Relaxed structures from a DFT study of O on C's site at the intrinsic stacking fault on (111) in C (Fd-3m)

They can include metastable forms, forms that only their symmetry keeps from distorting, and reference structures, such as a clean host or a free molecule. Many lattices were held, and may come from another functional. Learned potentials proposed many of the starting structures, and made any amorphous part.

A periodic cell with the fault and a point defect at one site (263 C and 1 O atoms), relaxed in r2SCAN:
264
Lattice="7.5537 -4.3611 0 0 8.7223 0 0 0 22.6721" pbc="T T T"
C 3.776 -2.18 1.511
C 6.294 -2.18 1.511
C 0 0.001 1.511
C 2.517 0 1.512
C 5.035 0.001 1.51
C 7.553 0.001 1.511
C 1.258 2.181 1.512
C 3.776 2.181 1.512
C 6.295 2.182 1.511
C 2.517 4.362 1.511
C 5.036 4.362 1.511
C 1.258 6.542 1.511
C 5.035 -2.907 2.025
C 7.552 -2.907 2.024
C 1.258 -0.727 2.024
C 3.776 -0.727 2.024
C 6.293 -0.725 2.024
C 2.517 1.455 2.025
C 5.036 1.455 2.024
C 1.258 3.636 2.024
C 3.777 3.635 2.024
C 6.295 3.635 2.024
C 0 5.816 2.025
C 2.518 5.815 2.024
C 5.035 -2.907 3.567
C 7.551 -2.906 3.564
C 3.777 -0.727 3.564
C 6.292 -0.725 3.563
C 2.518 1.454 3.565
C 5.037 1.455 3.564
C 1.257 3.636 3.564
C 3.777 3.636 3.565
C 6.296 3.635 3.565
C 0 5.816 3.567
C 2.518 5.814 3.565
C 1.258 7.995 3.565
C 6.294 -3.634 4.08
C 5.035 -1.453 4.08
C 7.548 -1.45 4.074
C 1.257 0.726 4.076
C 3.778 0.726 4.076
C 6.294 0.728 4.08
C 2.518 2.91 4.076
C 5.038 2.909 4.076
C 1.259 5.089 4.08
C 3.777 5.088 4.081
C 0 7.269 4.081
C 2.518 7.266 4.076
C 5.035 -1.454 5.623
C 7.545 -1.449 5.61
C 1.255 0.726 5.615
C 3.781 0.725 5.615
C 6.295 0.728 5.623
C 2.517 2.911 5.615
C 5.041 2.909 5.615
C 1.259 5.09 5.624
C 3.777 5.088 5.624
C 6.293 5.088 5.624
C 0 7.269 5.624
C 2.519 7.263 5.615
C 7.552 -4.361 6.137
C 3.777 -2.181 6.138
C 6.292 -2.181 6.136
C 2.521 -0.009 6.118
C 5.038 -0.001 6.138
C 7.553 0.002 6.136
C 1.243 2.19 6.111
C 3.787 2.183 6.118
C 6.296 2.181 6.138
C 2.517 4.363 6.137
C 5.034 4.359 6.138
C 1.26 6.544 6.138
C 7.552 -4.36 7.682
C 3.778 -2.178 7.683
C 6.294 -2.182 7.68
C 2.523 0.006 7.669
C 5.038 -0.001 7.683
C 1.254 2.184 7.652
C 3.774 2.173 7.669
C 6.293 2.179 7.683
C 0.001 4.363 7.68
C 2.516 4.362 7.682
C 5.031 4.354 7.683
C 1.263 6.549 7.683
C 2.511 1.458 7.965
C 7.551 -2.908 8.194
C 1.264 -0.712 8.197
C 3.782 -0.723 8.203
C 6.297 -0.728 8.196
C 5.035 1.448 8.203
C 1.259 3.637 8.194
C 3.767 3.622 8.197
C 6.293 3.631 8.198
C 0.005 5.82 8.196
C 2.52 5.819 8.198
C 5.034 5.808 8.196
C 7.521 -2.903 9.744
C 1.277 -0.695 9.74
C 6.299 -0.729 9.738
C 3.758 3.603 9.74
C 6.291 3.628 9.741
C 1.239 3.661 9.744
C 0.021 5.828 9.738
C 2.521 5.822 9.741
C 5.035 5.79 9.738
C 3.807 -0.734 9.752
C 5.057 1.432 9.752
O 2.315 1.571 9.819
C 5.048 -1.489 10.256
C 2.531 -1.438 10.264
C 7.542 -1.447 10.261
C 1.172 0.746 10.302
C 6.331 0.734 10.256
C 5.029 2.889 10.264
C 2.458 2.973 10.302
C 1.26 5.109 10.258
C 3.769 5.077 10.26
C 6.278 5.077 10.258
C 0.006 7.281 10.259
C 4.025 0.584 10.364
C 5.038 -1.466 11.824
C 7.548 -1.45 11.829
C 2.521 -1.449 11.827
C 1.244 0.73 11.837
C 3.818 0.703 11.818
C 6.306 0.731 11.824
C 2.507 2.919 11.837
C 5.034 2.902 11.826
C 1.259 5.095 11.827
C 3.776 5.086 11.825
C 6.289 5.084 11.826
C 0.001 7.271 11.825
C 1.258 -0.726 12.35
C 6.294 -0.726 12.347
C 2.519 1.453 12.337
C 3.776 3.635 12.35
C 6.293 3.633 12.347
C 0.004 5.818 12.349
C 2.518 5.817 12.347
C 5.036 5.81 12.349
C 7.545 -2.904 12.356
C 3.783 -0.737 12.36
C 5.047 1.454 12.36
C 1.251 3.641 12.356
C 7.549 -2.906 13.914
C 1.259 -0.726 13.912
C 3.778 -0.731 13.915
C 6.293 -0.726 13.911
C 2.516 1.455 13.906
C 5.04 1.455 13.915
C 1.255 3.637 13.915
C 3.776 3.634 13.912
C 6.294 3.634 13.911
C 0.001 5.817 13.912
C 2.518 5.815 13.911
C 5.035 5.813 13.912
C 2.518 -1.454 14.431
C 5.036 -1.455 14.431
C 7.551 -1.452 14.432
C 1.258 0.728 14.428
C 3.778 0.727 14.427
C 6.296 0.728 14.431
C 2.517 2.908 14.428
C 5.036 2.908 14.431
C 1.258 5.09 14.431
C 3.776 5.088 14.43
C 6.293 5.087 14.431
C 0 7.269 14.429
C 6.294 -3.634 15.969
C 2.517 -1.454 15.969
C 5.036 -1.454 15.969
C 7.552 -1.453 15.97
C 1.258 0.728 15.968
C 3.776 0.727 15.967
C 6.295 0.727 15.969
C 2.517 2.907 15.968
C 5.035 2.908 15.969
C 1.258 5.089 15.969
C 3.776 5.088 15.969
C -0.001 7.269 15.969
C 3.776 -2.181 16.482
C 6.294 -2.181 16.483
C -0.001 0 16.482
C 2.517 0 16.481
C 5.035 0 16.481
C 1.258 2.181 16.482
C 3.776 2.181 16.482
C 6.294 2.181 16.482
C -0.001 4.362 16.483
C 2.517 4.361 16.482
C 5.035 4.361 16.483
C 1.258 6.542 16.483
C 3.776 -2.18 18.023
C 6.294 -2.18 18.023
C 0 0 18.022
C 2.517 0.001 18.022
C 5.035 0 18.022
C 1.258 2.181 18.023
C 3.776 2.181 18.022
C 6.294 2.181 18.023
C -0.001 4.361 18.023
C 2.517 4.361 18.023
C 5.035 4.361 18.023
C 1.258 6.542 18.023
C 5.035 -2.907 18.536
C 1.258 -0.726 18.536
C 3.776 -0.727 18.536
C 6.294 -0.726 18.536
C -0.001 1.454 18.536
C 2.517 1.454 18.536
C 5.035 1.454 18.536
C 1.258 3.635 18.536
C 3.776 3.635 18.536
C 6.294 3.635 18.536
C -0.001 5.815 18.536
C 2.517 5.815 18.536
C 5.035 -2.907 20.076
C 1.258 -0.726 20.076
C 3.776 -0.726 20.076
C 6.294 -0.726 20.076
C -0.001 1.454 20.076
C 2.517 1.454 20.076
C 5.035 1.454 20.076
C 1.258 3.635 20.076
C 3.776 3.635 20.076
C 6.294 3.635 20.076
C -0.001 5.815 20.076
C 2.517 5.815 20.076
C 6.294 -3.634 20.59
C 2.517 -1.453 20.59
C 5.035 -1.453 20.589
C 1.258 0.728 20.59
C 3.776 0.728 20.589
C 6.294 0.727 20.59
C -0.001 2.908 20.59
C 2.517 2.908 20.59
C 5.035 2.908 20.59
C 1.258 5.088 20.59
C 3.776 5.088 20.59
C 0 7.269 20.59
C 6.294 -3.634 22.13
C 2.517 -1.453 22.13
C 5.035 -1.453 22.13
C 7.553 -1.453 22.13
C 1.258 0.728 22.13
C 3.776 0.728 22.13
C 6.294 0.728 22.13
C 2.517 2.908 22.13
C 5.035 2.908 22.13
C 1.258 5.089 22.13
C 3.776 5.089 22.13
C -0.001 7.269 22.13
C 3.776 -2.18 22.643
C 6.294 -2.18 22.643
C 0 0.001 22.643
C 2.517 0.001 22.643
C 5.035 0.001 22.643
C 7.553 0.001 22.643
C 1.258 2.181 22.643
C 3.776 2.181 22.643
C 6.294 2.181 22.643
C 2.517 4.362 22.643
C 5.035 4.362 22.643
C 1.258 6.542 22.643

A periodic cell with the fault and a point defect at one site (263 C and 1 O atoms), relaxed in r2SCAN:
264
Lattice="7.5537 -4.3611 0 0 8.7223 0 0 0 22.6721" pbc="T T T"
C 6.294 -2.18 1.512
C 0 0.001 1.511
C 2.517 0 1.512
C 5.034 0.001 1.508
C 7.553 0.001 1.512
C 1.258 2.181 1.513
C 3.776 2.181 1.512
C 6.295 2.181 1.511
C 2.517 4.361 1.511
C 5.035 4.361 1.512
C 1.259 6.542 1.512
C 3.776 6.541 1.511
C 1.259 -0.726 2.026
C 3.776 -0.727 2.023
C 6.291 -0.725 2.021
C -0.001 1.454 2.026
C 2.517 1.454 2.026
C 5.036 1.454 2.023
C 1.258 3.635 2.026
C 3.776 3.634 2.026
C 6.296 3.635 2.024
C 0 5.816 2.025
C 2.518 5.814 2.024
C 5.035 5.814 2.026
C 7.552 -2.906 3.566
C 1.259 -0.726 3.567
C 3.777 -0.729 3.562
C 6.29 -0.724 3.558
C 2.517 1.454 3.568
C 5.037 1.455 3.562
C 1.256 3.635 3.566
C 3.776 3.634 3.567
C 6.297 3.636 3.564
C 0 5.816 3.566
C 2.518 5.812 3.564
C 5.035 5.814 3.566
C 6.294 -3.634 4.081
C 5.034 -1.454 4.077
C 7.543 -1.448 4.068
C 1.259 0.729 4.084
C 3.78 0.725 4.074
C 6.294 0.729 4.077
C 2.516 2.907 4.084
C 5.039 2.909 4.074
C 1.259 5.088 4.081
C 3.776 5.086 4.08
C 0.001 7.27 4.08
C 2.518 7.265 4.074
C 6.294 -3.634 5.624
C 5.034 -1.457 5.619
C 7.537 -1.444 5.598
C 1.259 0.731 5.628
C 3.786 0.721 5.609
C 6.297 0.73 5.619
C 2.514 2.906 5.629
C 5.045 2.91 5.61
C 1.259 5.088 5.624
C 3.776 5.083 5.623
C 0.004 7.271 5.623
C 2.52 7.26 5.61
C 6.287 -2.181 6.134
C 0.003 0.003 6.14
C 2.53 -0.012 6.117
C 5.043 -0.004 6.133
C 7.55 0.007 6.134
C 1.233 2.196 6.137
C 3.793 2.176 6.117
C 6.301 2.184 6.135
C 2.517 4.357 6.14
C 5.036 4.357 6.136
C 1.262 6.543 6.136
C 3.777 6.534 6.135
C 2.581 -0.072 7.627
C 3.871 2.162 7.627
C 1.037 2.308 7.598
C 6.265 -2.185 7.684
C 0.01 0.016 7.682
C 5.05 -0.008 7.68
C 7.543 0.028 7.684
C 6.314 2.19 7.682
C 2.509 4.345 7.682
C 5.033 4.348 7.681
C 3.779 6.521 7.682
C 1.269 6.551 7.681
O 2.716 1.34 8.074
C 7.538 -2.888 8.191
C 3.799 -0.753 8.192
C 1.281 -0.697 8.197
C 6.293 -0.726 8.199
C 5.07 1.448 8.192
C 1.235 3.639 8.191
C 3.762 3.601 8.197
C 6.302 3.639 8.198
C 0.004 5.835 8.197
C 2.518 5.807 8.198
C 5.02 5.801 8.197
C 1.271 -0.714 9.741
C 3.776 -0.727 9.743
C 6.293 -0.726 9.743
C 0.001 1.459 9.74
C 5.036 1.455 9.743
C 1.254 3.631 9.74
C 3.772 3.618 9.741
C 6.297 3.637 9.741
C 0.002 5.821 9.74
C 2.517 5.811 9.741
C 5.031 5.81 9.74
C 2.519 1.454 9.964
C 6.296 -3.632 10.259
C 2.521 -1.454 10.26
C 5.034 -1.455 10.26
C 7.552 -1.453 10.261
C 1.264 0.736 10.276
C 3.776 0.728 10.285
C 6.295 0.729 10.26
C 2.513 2.899 10.276
C 5.037 2.905 10.26
C 1.257 5.086 10.259
C 3.774 5.081 10.258
C 0.005 7.275 10.258
C 2.519 -1.452 11.828
C 5.036 -1.456 11.827
C 6.297 0.727 11.827
C 0 2.907 11.829
C 5.035 2.906 11.828
C 1.258 5.09 11.826
C 3.776 5.087 11.825
C 6.293 5.088 11.826
C 0 7.27 11.825
C 1.247 0.723 11.851
C 3.791 0.719 11.854
C 2.515 2.92 11.851
C 6.295 -0.727 12.348
C 6.294 3.634 12.347
C 0 5.816 12.347
C 2.517 5.816 12.347
C 5.035 5.814 12.347
C 7.548 -2.907 12.356
C 3.78 -0.731 12.357
C 2.518 1.454 12.37
C 5.041 1.453 12.357
C 1.256 3.639 12.356
C 3.777 3.637 12.354
C 1.256 7.994 12.354
C 5.035 -2.908 13.912
C 7.551 -2.906 13.918
C 3.777 -0.73 13.918
C 6.294 -0.726 13.913
C 2.518 1.454 13.923
C 5.039 1.455 13.918
C 1.256 3.636 13.918
C 3.778 3.635 13.917
C 6.295 3.635 13.913
C 0 5.815 13.913
C 2.518 5.814 13.913
C 1.259 7.994 13.917
C 6.294 -3.634 14.432
C 5.036 -1.455 14.432
C 7.552 -1.453 14.434
C 1.258 0.726 14.436
C 3.778 0.726 14.436
C 6.296 0.727 14.432
C 2.518 2.909 14.436
C 5.037 2.908 14.433
C 1.258 5.089 14.432
C 3.777 5.089 14.432
C 0 7.268 14.432
C 2.518 7.267 14.433
C 6.294 -3.634 15.971
C 2.518 -1.454 15.972
C 5.036 -1.454 15.971
C 7.553 -1.453 15.972
C 1.258 0.726 15.973
C 3.778 0.727 15.973
C 6.295 0.727 15.971
C 2.518 2.908 15.973
C 5.036 2.908 15.972
C 1.259 5.089 15.971
C 3.777 5.089 15.971
C 0 7.268 15.971
C 7.553 -4.361 16.485
C 3.777 -2.18 16.485
C 6.294 -2.181 16.485
C 2.518 0 16.485
C 5.036 0 16.485
C 1.258 2.181 16.485
C 3.777 2.181 16.485
C 6.295 2.181 16.485
C 0 4.361 16.485
C 2.518 4.362 16.485
C 5.036 4.361 16.485
C 1.259 6.542 16.485
C 3.777 -2.18 18.025
C 6.294 -2.181 18.025
C -0.001 0 18.025
C 2.518 0 18.025
C 5.036 0 18.025
C 1.258 2.181 18.025
C 3.777 2.181 18.025
C 6.295 2.181 18.025
C 0 4.361 18.025
C 2.518 4.362 18.025
C 5.035 4.361 18.025
C 1.259 6.542 18.025
C 5.036 -2.907 18.538
C 1.259 -0.727 18.538
C 3.777 -0.727 18.538
C 6.295 -0.727 18.538
C 0 1.454 18.538
C 2.518 1.454 18.538
C 5.036 1.454 18.538
C 1.259 3.634 18.538
C 3.777 3.634 18.538
C 6.294 3.634 18.538
C 0 5.815 18.538
C 2.518 5.815 18.538
C 5.035 -2.907 20.078
C 1.259 -0.727 20.078
C 3.776 -0.727 20.078
C 6.294 -0.727 20.078
C 0 1.454 20.078
C 2.517 1.454 20.077
C 5.035 1.454 20.078
C 1.259 3.634 20.078
C 3.776 3.634 20.078
C 6.294 3.634 20.078
C 0 5.815 20.078
C 2.518 5.815 20.078
C 6.294 -3.634 20.591
C 2.518 -1.454 20.591
C 5.035 -1.454 20.591
C 1.259 0.727 20.591
C 3.776 0.727 20.591
C 6.295 0.727 20.591
C 0 2.907 20.591
C 2.517 2.907 20.591
C 5.035 2.908 20.591
C 1.259 5.088 20.591
C 3.777 5.088 20.591
C 0 7.269 20.591
C 6.294 -3.634 22.131
C 2.517 -1.454 22.131
C 5.035 -1.454 22.13
C 1.258 0.727 22.131
C 3.776 0.727 22.13
C 6.294 0.727 22.13
C -0.001 2.908 22.131
C 2.517 2.907 22.131
C 5.035 2.908 22.131
C 1.258 5.088 22.131
C 3.776 5.088 22.131
C 0 7.269 22.131
C 3.776 -2.181 22.644
C 6.294 -2.181 22.644
C 0 0 22.644
C 2.517 0 22.644
C 5.035 0.001 22.642
C 1.258 2.181 22.645
C 3.776 2.181 22.644
C 6.295 2.181 22.644
C 0 4.362 22.644
C 2.517 4.361 22.644
C 5.035 4.361 22.644
C 1.259 6.542 22.644

A periodic cell with the fault and a point defect at one site (263 C and 1 O atoms), relaxed in r2SCAN:
264
Lattice="7.5537 -4.3611 0 0 8.7223 0 0 0 22.6721" pbc="T T T"
C 7.546 -4.357 1.512
C 3.769 -2.176 1.513
C 6.286 -2.176 1.511
C 2.51 0.005 1.513
C 5.026 0.005 1.509
C 7.545 0.005 1.511
C 1.251 2.185 1.513
C 3.768 2.185 1.513
C 6.287 2.185 1.512
C 2.51 4.365 1.512
C 5.028 4.365 1.513
C 1.251 6.546 1.513
C 5.027 -2.903 2.026
C 7.545 -2.904 2.026
C 1.251 -0.722 2.027
C 3.768 -0.721 2.026
C 6.282 -0.72 2.02
C 2.51 1.458 2.028
C 5.026 1.459 2.026
C 7.545 1.459 2.026
C 1.251 3.639 2.026
C 3.768 3.638 2.027
C 6.287 3.638 2.026
C 2.51 5.82 2.026
C 7.542 -2.9 3.566
C 1.25 -0.72 3.569
C 3.766 -0.721 3.568
C 6.279 -0.718 3.556
C 2.508 1.459 3.571
C 5.025 1.46 3.569
C 7.544 1.46 3.567
C 1.247 3.64 3.566
C 3.766 3.638 3.569
C 6.286 3.64 3.568
C 2.509 5.82 3.568
C 5.026 5.819 3.567
C 6.285 -3.629 4.081
C 2.508 -1.447 4.082
C 5.023 -1.448 4.078
C 7.531 -1.441 4.065
C 1.25 0.734 4.087
C 3.766 0.733 4.086
C 6.283 0.734 4.078
C 2.507 2.911 4.087
C 5.025 2.912 4.082
C 7.545 2.914 4.082
C 1.25 5.093 4.081
C 3.767 5.092 4.082
C 6.285 -3.629 5.622
C 5.024 -1.451 5.62
C 7.527 -1.439 5.591
C 1.248 0.742 5.633
C 3.77 0.731 5.634
C 6.286 0.736 5.62
C 2.499 2.909 5.634
C 5.029 2.914 5.625
C 7.547 2.915 5.623
C 1.249 5.093 5.622
C 3.766 5.09 5.623
C 2.509 7.27 5.625
C 7.548 -4.353 6.14
C 6.277 -2.175 6.131
C 5.031 0.003 6.139
C 7.54 0.012 6.131
C 1.217 2.205 6.135
C 6.291 2.188 6.138
C 2.508 4.362 6.14
C 5.028 4.365 6.138
C 1.251 6.546 6.138
C 3.768 6.541 6.137
C 2.512 0.012 6.152
C 3.764 2.179 6.152
C 1.026 2.315 7.582
C 6.258 -2.182 7.68
C 2.545 -0.119 7.666
C 0.001 0.017 7.68
C 5.039 -0.002 7.682
C 7.537 0.033 7.68
C 3.893 2.216 7.667
C 6.313 2.193 7.683
C 2.504 4.352 7.68
C 5.036 4.364 7.68
C 1.256 6.54 7.68
C 3.775 6.52 7.682
C 7.532 -2.881 8.175
C 3.791 -0.758 8.199
C 1.264 -0.72 8.198
C 6.288 -0.723 8.195
C 5.07 1.457 8.199
C 7.551 1.471 8.194
C 1.225 3.64 8.175
C 3.773 3.626 8.198
C 6.3 3.643 8.195
C 2.513 5.806 8.195
C 5.019 5.809 8.194
O 2.708 1.346 8.3
C 1.268 -0.728 9.736
C 3.787 -0.74 9.745
C 6.298 -0.729 9.737
C 0.008 1.458 9.723
C 5.052 1.452 9.745
C 1.259 3.626 9.722
C 3.783 3.627 9.737
C 6.302 3.635 9.736
C 0.007 5.815 9.736
C 2.52 5.808 9.736
C 5.039 5.809 9.736
C 2.563 1.428 9.834
C 1.272 0.725 10.245
C 2.526 2.898 10.245
C 6.304 -3.635 10.252
C 5.043 -1.462 10.259
C 3.805 0.711 10.288
C 6.306 0.725 10.259
C 0.006 2.904 10.25
C 5.045 2.905 10.258
C 1.264 5.081 10.252
C 3.781 5.082 10.256
C 0.007 7.268 10.255
C 2.525 7.262 10.258
C 6.302 -3.637 11.818
C 2.524 -1.458 11.822
C 5.044 -1.46 11.823
C 1.266 0.723 11.821
C 3.797 0.716 11.84
C 6.304 0.723 11.823
C 0.006 2.904 11.817
C 2.524 2.904 11.821
C 5.043 2.904 11.822
C 1.265 5.084 11.817
C 3.782 5.084 11.819
C 0.006 7.266 11.819
C 1.265 -0.73 12.341
C 6.302 -0.731 12.343
C 2.527 1.449 12.347
C 0.006 1.451 12.34
C 1.264 3.631 12.34
C 3.783 3.631 12.341
C 6.301 3.632 12.342
C 0.008 5.811 12.342
C 2.523 5.81 12.342
C 5.043 5.81 12.342
C 3.786 -0.735 12.35
C 5.048 1.45 12.35
C 1.264 -0.729 13.906
C 3.782 -0.732 13.91
C 6.3 -0.73 13.906
C 0.005 1.451 13.905
C 2.523 1.451 13.908
C 5.043 1.452 13.91
C 1.263 3.631 13.905
C 3.781 3.631 13.906
C 6.3 3.632 13.906
C 0.006 5.812 13.906
C 2.522 5.812 13.906
C 5.041 5.811 13.906
C 6.299 -3.637 14.423
C 5.041 -1.457 14.426
C 1.263 0.724 14.424
C 3.782 0.724 14.426
C 6.3 0.724 14.426
C 0.004 2.905 14.423
C 2.522 2.905 14.424
C 5.04 2.905 14.425
C 1.263 5.085 14.423
C 3.781 5.085 14.424
C 0.004 7.266 14.424
C 2.522 7.265 14.425
C 6.297 -3.636 15.964
C 2.52 -1.456 15.964
C 5.039 -1.456 15.965
C 1.261 0.725 15.964
C 3.779 0.725 15.965
C 6.298 0.725 15.965
C 0.003 2.906 15.964
C 2.52 2.906 15.964
C 5.038 2.906 15.964
C 1.261 5.086 15.964
C 3.779 5.086 15.964
C 0.003 7.267 15.964
C 3.779 -2.182 16.478
C 6.297 -2.182 16.478
C 0.002 -0.001 16.478
C 2.52 -0.001 16.478
C 5.038 -0.001 16.478
C 1.261 2.179 16.478
C 3.779 2.18 16.478
C 6.297 2.179 16.478
C 0.002 4.36 16.478
C 2.52 4.36 16.478
C 5.038 4.36 16.478
C 1.261 6.54 16.478
C 3.777 -2.181 18.019
C 6.295 -2.181 18.019
C 0 0 18.019
C 2.518 0 18.019
C 5.036 0 18.019
C 1.259 2.18 18.019
C 3.777 2.181 18.019
C 6.295 2.18 18.019
C 0 4.361 18.019
C 2.518 4.361 18.019
C 5.036 4.361 18.019
C 1.259 6.542 18.019
C 5.035 -2.907 18.533
C 1.258 -0.727 18.533
C 3.776 -0.727 18.533
C 6.294 -0.727 18.533
C -0.001 1.454 18.533
C 2.517 1.454 18.533
C 5.035 1.454 18.533
C 1.258 3.635 18.533
C 3.776 3.635 18.533
C 6.294 3.634 18.533
C -0.001 5.815 18.533
C 2.517 5.815 18.533
C 5.033 -2.906 20.074
C 7.551 -2.906 20.074
C 1.256 -0.725 20.074
C 3.774 -0.725 20.074
C 6.292 -0.725 20.074
C 2.515 1.455 20.074
C 5.033 1.455 20.074
C 7.551 1.455 20.074
C 1.256 3.636 20.074
C 3.774 3.636 20.074
C 6.292 3.636 20.074
C 2.515 5.816 20.074
C 6.291 -3.633 20.588
C 2.514 -1.452 20.588
C 5.032 -1.452 20.588
C 7.55 -1.452 20.588
C 1.255 0.729 20.588
C 3.773 0.729 20.588
C 6.291 0.729 20.588
C 2.514 2.909 20.588
C 5.032 2.909 20.588
C 7.55 2.909 20.588
C 1.256 5.09 20.588
C 3.774 5.09 20.588
C 6.289 -3.632 22.129
C 2.513 -1.451 22.129
C 5.03 -1.451 22.129
C 7.548 -1.451 22.129
C 1.253 0.73 22.129
C 3.771 0.73 22.128
C 6.289 0.73 22.129
C 2.512 2.91 22.129
C 5.03 2.91 22.129
C 7.548 2.91 22.129
C 1.254 5.091 22.129
C 3.772 5.091 22.129
C 7.548 -4.358 22.643
C 3.771 -2.177 22.643
C 6.289 -2.178 22.643
C 2.512 0.003 22.643
C 5.028 0.004 22.641
C 7.548 0.004 22.643
C 1.253 2.184 22.644
C 3.771 2.184 22.643
C 6.289 2.184 22.643
C 2.512 4.364 22.643
C 5.03 4.364 22.643
C 1.253 6.545 22.643
